{"formula": "monoclinic Cd3S2Se", "sg": "Cc", "xc": "PBEsol", "E_form [eV atom⁻¹]": -0.6}
{"formula": "monoclinic SnGe4Si", "sg": "Cm", "case": "neutral Sn_{Ge} center (site 8 of 8), 36-atom supercell, referenced to the pure elements", "xc": "PET-OMAD-S (machine-learned potential)", "formation energy E_f [eV]": 0.1}
{"formula": "CaMg2CdTeSe3", "sg": "Immm", "xc": "PBEsol", "electron band mass [m₀]": 0.30}
{"formula": "tetragonal Mo7Ag", "sg": "P4/mmm", "case": "neutral Va_{Mo} center (site 1 of 3), 32-atom supercell, Mo-rich conditions", "xc": "r²SCAN", "formation energy E_f [eV]": 1.9}